Computed values

When a surface Mg atom (bonded to 5 O, and to S of the adsorbate; 0.1 Å above the adsorbate-free surface's top heavy atom) beside reacted H2S (split into SH (on Mg) and H (on O)) on clean MgO(100) slab (θ = 0.71 nm⁻²) is calculated with HSE06 ΔSCF on r2SCAN+rVV10 geometries (remark: its lab check passed, but had no case like this; its calibration, in a metal, may not carry over; other products may be lower), the Mg 2p3/2 core-level binding energy (CLBE, from the surface's pre-adsorption vacuum level, aligned to one measured peak) is 53.73 eV.